Simulation summary

| Crystal | Space group | Case | Functional | Average volume per atom [Å3/atom] |
|---|---|---|---|---|
| Al2InGa3As6 | P31m, #157 | (0001) in-plane biaxial strain of +1.6% | MACE-MPA-0 (machine-learned potential) | 25 |